First-principles data

When orthorhombic Co2Y2SiGe (Imma) is calculated with PET-OMat-S (machine-learned potential), the mean atomic volume is 18 A^3/atom.